DFT results

With transition-state theory with Eckart tunneling on PBE0-D3(BJ)//ωB97X-D3(BJ), we obtain for the vapor-phase conversion of WF6 and AlH(CH3)2 into WHF5 and Al(CH3)2F by exchange of ligands (remark: not checked against measurements; overstated, as the saddle lies below the reactants) a log10(k_∞/cm³ molecule⁻¹ s⁻¹) at 100 °C of -14.6, a log10(k_∞/cm³ molecule⁻¹ s⁻¹) at 200 °C of -14.4, a log10(k_∞/cm³ molecule⁻¹ s⁻¹) at 300 °C of -14.3 and a log10(k_∞/cm³ molecule⁻¹ s⁻¹) at 400 °C of -14.2.
With PBEsol ΔSCF on r²SCAN+rVV10 geometries, we obtain for a surface Ni atom (bonded to 4 Si, and to Cl of the adsorbate; 0.2 Å above the adsorbate-free surface's top heavy atom) beside reacted WCl6 (split into Cl4W (on Ni and Si) and 2 × Cl (on Si)) on bare NiSi (010) substrate (Pnma axes, b < a, c) (coverage 0.89 per nm²) (remark: its lab check passed, but had no case like this; the thin slab distorts; the surface is metastable, as it has a lower form; other products may be lower) a Ni 2p3/2 binding energy shift relative to the substrate peak of -0.79 eV.
With optB88-vdW//rev-vdW-DF2, we obtain for CH3F/TiN(100) with mixed N/Ti termination (remark: the same calculation in rev-vdW-DF2 missed its lab check on binding energies) a harmonic ΔG_ads at 200 °C, 10 Pa of 0.62 eV, a harmonic ΔG_ads at 300 °C, 10 Pa of 0.82 eV and a harmonic ΔG_ads at 400 °C, 10 Pa of 1.03 eV.
With DFT-r2SCAN, we obtain for an O atom (neighbours Ga at 1.85 Å (which has 4 O), Ga at 1.89 Å (4 O), Ga at 2.05 Å (5 O); 3.57 Å from the defect) at an O vacancy (charge 0; the missing O was bonded to 2 Ga; nearest metals Ga at 1.3 Å, Ga at 1.6 Å, Ga at 3.0 Å, Ga at 3.5 Å and Ga at 3.7 Å) in amorphous Ga2O3 (remark: such values missed their lab check; a learned potential made the glass; includes a lasting rearrangement of the glass) a nuclear quadrupole coupling constant C_Q of ¹⁷O of 5.47 MHz and an EFG asymmetry parameter η of 0.65.
With r²SCAN on r²SCAN+rVV10 geometries, we obtain for a C atom (in C10H24MoN3; bonded to 3 H and C; 2.3 Å above the adsorbate-free surface's top heavy atom; one of 3 alike) of the adsorbed product of the step O-H* + Mo(NtBu)2(NMe2)2 → O-Mo(NtBu)2(NMe2)* + HNMe2 on hydroxylated monoclinic HfO2(-111), with 2.3 terminal OH and 2.3 bridging OH per nm² (coverage 0.76 per nm²) (remark: the product may have lower forms) a Q_Bader of C (ground state) of 0.03 e, a QTAIM charge of C in the presence of the core hole, including the hole's charge of -1.09 e, a Bader electrons gained by the adsorbate upon core-hole creation (overestimates the charge transfer) of 0.16 and an initial-state C 1s CLS range over like atoms (max − min) of 0.16 eV.
Calculations on F on O's site in amorphous InGaZnO4 of low density (5.24 g/cm³) (at an O site originally bonded to Ga at 1.82 Å, Zn at 1.90 Å, In at 2.11 Å, Fermi level at the conduction band minimum, against ½F2 and ½O2) with DFT-r2SCAN (remark: a learned potential made the glass; not checked against measurements; one site in one model; in a larger cell the conduction band may take its electrons) yield a defect formation energy, q = -1 of -0.06 eV.
Calculations on N2H4 on an initially clean (111) surface of Cu2O (coverage 0.81 per nm², intact) with r²SCAN+rVV10 yield a min. d(N–Cu), adsorbate N to surface Cu of 1.91 Å, a shortest H-bond distance r(H···O), adsorbate N-H donor of 2.11 Å, a maximum change in N–N bond length upon adsorption of 0.036 Å and a largest-magnitude change in N-H bond length on adsorption (signed) of 0.012 Å.
Calculations on one Kr atom in a-SiO2 (at one cell's lowest site, centred 3.57 Å from the nearest atom of the undisturbed glass, closest contact Kr to O 3.58 Å) with rev-vdW-DF2 on r²SCAN+rVV10 geometries (remark: not checked against measurements; a learned potential made the glass) yield an insertion energy (from the gas phase, negative when bound) of -0.30 eV.
With HSE06 (partly with r²SCAN force constants) + T-matrix and Boltzmann transport, we obtain for a hydrogen dopant on a nitrogen site in wurtzite AlN (neutral, H relaxed off the site, like an interstitial beside a vacancy, 1e20 defects/cm³) (remark: the same calculation in r2SCAN missed its lab check) a mean phonon-defect scattering rate at 2 THz (force-constant perturbation only) of 2.0 ns⁻¹, a mean phonon-defect scattering rate at 3 THz (force-constant perturbation only) of 17 ns⁻¹, a mean phonon-defect scattering rate at 4 THz (force-constant perturbation only) of 140 ns⁻¹, a mean phonon-defect scattering rate at 6 THz (force-constant perturbation only) of 140 ns⁻¹, a mean phonon-defect scattering rate at 8 THz (force-constant perturbation only) of 100 ns⁻¹ and a mean phonon-defect scattering rate at 12 THz (force-constant perturbation only) of 110 ns⁻¹.
Calculations on the gas-phase reaction SiBr3CH3 → SiBr2CH2 + HBr with r²SCAN-D4//PBE0-D3(BJ) yield a molar reaction enthalpy at 298 K of 327.9 kJ/mol.
With r²SCAN+rVV10, we obtain for InCl3 adsorbed on Si(100)-(2×1), with one OH and one H on each dimer, and every OH on the same side of the row (coverage 0.85 per nm², intact) a min. d(In–O), adsorbate In to surface O of 2.17 Å, a shortest hydrogen bond donated by surface O-H groups, H···Cl distance of 2.31 Å and a largest-magnitude change in In-Cl bond length on adsorption (signed) of 0.063 Å.
With harmonic transition-state theory on RPBE//rev-vdW-DF2, we obtain for the reaction TiCpCl3* + Si* → TiCpCl2* + SiCl* on Si-terminated C54-TiSi2(111) (remark: the surface itself rearranges; the barrier may be too low, as DFT didn't follow the whole path; DFT didn't follow the whole path; the saddle is mainly another motion than the bond's breaking) a log10 of the forward rate constant in site⁻¹ s⁻¹ at 200 °C and unit coverages of -1.5, a log10 of the forward rate constant in site⁻¹ s⁻¹ at 300 °C and unit coverages of 0.7, a log10 of the forward rate constant in site⁻¹ s⁻¹ at 400 °C and unit coverages of 2.3 and a log10 of the backward rate constant in site⁻¹ s⁻¹ at 300 °C and unit coverages of 2.5.
Calculations on gaseous RuO2I (name: iododioxoruthenium) with B2GP-PLYP-D3(BJ)//ωB97X-D3(BJ) (remark: not checked against measurements; a ground state's spin is unsure) yield an ionization energy (adiabatic) of 9.73 eV.
With PBE0-D3(BJ)//ωB97X-D3(BJ), we obtain for the gas-phase ion-pair formation e⁻ + TMDSO → (CH3)2SiHOSi(CH3)2⁺ + H⁻ + e⁻ (parent molecule: 1,1,3,3-tetramethyldisiloxane) (remark: not checked against measurements) a 0 K thermochemical limit for the reaction of 9.09 eV.
With ωB97X-D3(BJ), we obtain for the gas-phase oxidative addition Ru(Me-amd)2(CO) + H2O → RuH(Me-amd)2(OH)(CO) (Me-amd: N,N'-dimethylacetamidinate) a molar reaction entropy Δ_rS at T = 298 K and p = 1 bar of -176.6 J/(mol K) and a zero-point energy correction to the reaction enthalpy of 8.4 kJ/mol.
With TASK on r²SCAN geometries, we obtain for GaAs (F-43m) with Zn on 1.56% of the Ga sites (3.4×10²⁰ cm⁻³) (periodic array of neutral dopants, at the undoped r2SCAN lattice, no spin-orbit coupling) (remark: not checked against measurements) a Fermi level position below the valence band maximum of the undoped host at the same hole concentration with a jellium background of 0.151 eV.
Calculations on bis(ethylbenzene)molybdenum adsorbed on a full inhibitor layer of acetylacetone (enol) (bound by Hacac + NH2* → C5H7O2* + NH3; 3.4 per nm²) on non-crystalline Si3N4 with 4.3 surface NH2 and 4.3 surface NH per square nanometer (1.16 nm² cell) with r²SCAN+rVV10 (remark: not checked against measurements; one patch of a glass that a learned potential made; the slab has a lower form) yield an energy change on adsorption of the intact molecule (negative if bound) of -0.85 eV.
Calculations on a Zn atom (bonded to 4 O at 1.99 to 2.09 Å) in amorphous In-Ga-Zn oxide (In:Ga:Zn = 4:2:3) (defect-free, quenched sample 2) with HSE06 on r²SCAN geometries (remark: such values missed their lab check; a learned potential made the glass) yield a C_Q(⁶⁷Zn) of 21.4 MHz.
Calculations on the gas-phase dissociative ionization e⁻ + Ti(O)H2 → Ti(O)H + H⁺ + 2 e⁻ with CCSD(T)//ωB97X-D3(BJ) (remark: not checked against measurements; some of this molecule's thresholds have a large triples correction) yield a 0 K thermochemical limit for the reaction of 16.43 eV.
With RPBE, we obtain for the Σ3 [1-10](111) symmetric tilt grain boundary in NiAl of CsCl type, doped with B on an interstitial site (one solute atom per 0.57 nm²) (remark: not checked against measurements) a Rice-Wang ΔW_sep per solute, most favorable free-surface site on either side of the fracture (< 0 embrittling) of -0.94 eV.
Calculations on thermal ALD of CuAl2 on Al-terminated θ-CuAl2(001) from Cu(dmap)2, then AlCl3, then H2 (doses: 10 Pa for 2 s then 100 Pa for 10 s then 100 Pa for 10 s, with 5 s purges, dmap: 1-dimethylamino-2-propoxide) with a mean-field microkinetic model on rev-vdW-DF2 (worse than guessing on published processes) (remark: this model missed its lab check; the precursor already loosens a ligand as it lands; the model has no sink for the precursor's carbon, so any that stays limits growth; saturation is unsure, as dense layers rebuild the surface; no growth of CuAl2; that may be false, as this functional puts deposition too far uphill) yield a net Al GPC at 300 °C of 0.00 atoms/nm², a net Cu GPC at 300 °C of 0.00 atoms/nm², a net Al GPC at 400 °C of 0.00 atoms/nm² and a net Cu GPC at 400 °C of 0.00 atoms/nm².
With DFT-PBEsol, we obtain for wurtzite Al0.67Sc0.33N with Ga on 33.3% of the cation sites (stress-free, one quasi-random Sc16Al16Ga16N48 cell) a unit-cell parameter a of 3.280 Å and a c-axis lattice constant of 5.099 Å.
With PBEsol ΔSCF on r²SCAN+rVV10 geometries, we obtain for a surface Al atom (bonded to 5 O, and to O of the adsorbate; 1.8 Å below the adsorbate-free surface's top heavy atom) beside intact adsorbed Ti(OMe)4 on am-Al2O3 with a surface OH concentration of 7.2 per nm² (coverage 0.90 per nm²) (remark: its lab check passed, but had no case like this; one small patch, and a learned potential made the glass; the surface is metastable, as it has a lower form) an Al 2p3/2 binding energy shift relative to the substrate peak of 0.72 eV.
With RPBE//rev-vdW-DF2, we obtain for CCCH2O/Cu(111) (remark: the same calculation in rev-vdW-DF2 missed its lab check) a formation energy referenced to gas-phase CH4, H2O and H2 of 6.82 eV.
Calculations on the reaction HfCp(NMe2)3 → C11H22HfN3* + H* (by C-H scission; HfCp(NMe2)3 = (cyclopentadienyl)tris(dimethylamido)hafnium) at a full inhibitor layer of 1-hexyne (bound by BuCCH → C6H9* + ½ H2; 6.3 per nm²) on bare Ru(0001) (1.57 nm² cell) with r²SCAN+rVV10 (remark: not checked against measurements; from a constrained structure, not a true saddle) yield an apparent activation energy relative to the separated reactants of 8.12 eV, an activation energy from the adsorbed state of 8.75 eV and an increase in TS energy caused by the inhibitor, relative to the uninhibited surface, each at its best site of 11.17 eV.
Calculations on the gas-phase dissociative electron attachment e⁻ + TiCl4(OMe2) → TiCl3(OMe2) + Cl⁻ with ωB97M-V//ωB97X-D3(BJ) (remark: not checked against measurements) yield a 0 K thermochemical limit for the reaction of -0.75 eV.
With HSE06+rVV10 on r²SCAN+rVV10 geometries, we obtain for a lone zinc (Zn) atom on free-standing monolayer h-BN with a six-atom vacancy (one ring) singly H-terminated at each of 6 rim atoms (remark: the same calculation in r2SCAN+rVV10 missed its lab check) an adsorption energy at the most stable site, relative to the isolated atom (positive = bound) of 0.15 eV, an E_TS − E_free atom for penetration through the sheet of 1.52 eV, a relative energy of the deepest site (zero: adatom on pristine sheet) of -0.01 eV and a transition-state energy of through-layer migration, adatom on the pristine layer as reference of 1.66 eV.
Calculations on a two-atom system of uncharged O and Zr in free space (lowest electronic state found, classical scattering by the repulsive part of the potential, by centre-of-mass energy) with scalar-relativistic r²SCAN (remark: not checked against measurements) yield an elastic momentum-transfer cross section Q_m at 100 eV of 2.54 Å², an elastic momentum-transfer cross section Q_m at 300 eV of 1.59 Å², an elastic momentum-transfer cross section Q_m at 1000 eV of 0.786 Å² and an elastic momentum-transfer cross section Q_m at 3000 eV of 0.351 Å².
Calculations on Ti5Ge3 in No. 193 (r2SCAN structure) with DFT-r2SCAN yield a ballistic conductance per unit area across the (0001) plane of 0.380 ×10¹⁵ S/m², a ballistic conductance per unit area across the (10-10) plane of 0.263 ×10¹⁵ S/m², a ballistic conductance per unit area across the (11-20) plane of 0.263 ×10¹⁵ S/m² and a ballistic conductance per unit area across the (10-11) plane of 0.355 ×10¹⁵ S/m².
Calculations on the cleavage of the Ge–Cl bond in Ge(OH)3-Cl by aqueous H3PO4 (3 further explicit waters, etchant at 1 mol/L, associative path) with ωB97M-V/C-PCM//B3LYP-D4 (remark: this method missed its lab check) yield a ΔG_RC relative to isolated reactants (T = 25 °C) of 9.2 kJ/mol, a G_rel of the 1st TS (forming Ge–O bond, 25 °C, zero at separated reactants) of 13.6 kJ/mol, a relative free energy ΔG of the adduct IM1 at 25 °C (separated reactants taken as zero) of -0.1 kJ/mol, a ΔG of TS2 vs. separated reactants (H transfer, 25 °C) of 26.7 kJ/mol, a Gibbs free energy change from the separated reactants to the second intermediate, an adduct, at 25 °C of 11.3 kJ/mol and a ΔG‡ for Ge-Cl cleavage with H transfer via TS3 measured from the separated reactants at 25 °C of 19.8 kJ/mol.
Calculations on a tin dopant on a gallium site next to fluorine in an interstitial position in wurtzite GaN (charge 0, atom: N with 3 Ga at 1.96 to 1.97 Å and 1 Sn at 2.06 Å, 2.1 Å from the defect) with r²SCAN ΔSCF (remark: such values missed their lab check) yield a ΔBE(N 1s) vs. defect-free bulk of 0.30 eV, an initial-state term of ΔE_B(N 1s) (defective minus perfect crystal) of 0.41 eV and a screening contribution to the N 1s binding-energy shift with respect to the pristine crystal of -0.11 eV.
With transition-state theory on PBEsol with r²SCAN+rVV10's prefactor, we obtain for a single Ir adatom at an A step (with a square microfacet), with Al in every second site of its edge, of Ir(111) (remark: the same calculation in r2SCAN+rVV10 missed its lab check on barriers; the adatom is metastable, as it's lower once it enters or rearranges the surface; the added element's arrangement is assumed; the prefactor is assumed, and may be tenfold off) an exchange rate per path for step descent at 25 °C of 6e+10 s⁻¹.